DFT results

formula & space group & system & functional & result \\
\hline
GePb6Sn & Pmm2, no. 25 & - & r²SCAN & largest Pb–ligand distance in the first coordination shell 2.994 Å \\
orthorhombic caesium lead bromide & - & -1.5% isotropic strain within the (010) plane & r²SCAN & largest Pb–ligand distance in the first coordination shell 3.221 Å; strain along the (010) plane normal 1.316 % \\
Mg2Pb3S3Se2 & Imm2, no. 44 & -1% isotropic strain within the (001) plane & HSE & largest Pb–ligand distance in the first coordination shell 3.184 Å; strain along the (001) plane normal 0.740 % \\
Pb3STeSe & C2/m & +1.2% biaxial strain in the (100) plane & HSE & largest Pb–ligand distance in the first coordination shell 3.225 Å; strain along the (100) plane normal -1.255 % \\
β-plumbous oxide & - & uniaxially strained by +1.6% along [001] & HSE06+D3 & largest Pb–ligand distance in the first coordination shell 2.491 Å; average Poisson strain -0.559 % \\
Pb2GeMgTe4 & Cmmm & - & r²SCAN & largest Pb–ligand distance in the first coordination shell 3.153 Å \\